Formula & Space group & Theory & Remark & ω_max(Γ) [1/cm] \\
\hline
CsTlAg2Br4 & I222 & PET-OMat-S (machine-learned potential) & without LO-TO splitting & 224 \\